Compound, Case, Theory, Remark, Result
N on O's site near the interface of amorphous Al2O3 on amorphous In3GaZn2O8, 0.1 Å into the amorphous In3GaZn2O8 from interface 1, DFT (r2SCAN), one site in one model; one charge is only metastable; the glass itself may hold the carrier; includes a wider rearrangement of the stack; an unsure charge correction; its depth differs with its charge; the same calculation in HSE06 missed its lab check, "ε(+3/+2) − E_VBM, a-In₃GaZn₂O₈ 1.47 eV"
V_O with added N near the a-HfO₂/a-In₃GaZn₂O₈ interface, 0.0 Å into the amorphous HfO2 from interface 2, TASK, one site in one model; a metastable level in HSE06; includes a wider rearrangement of the stack; the same calculation in HSE06 missed its lab check, "ε(+2/+1) − E_VBM, a-In₃GaZn₂O₈ 1.37 eV"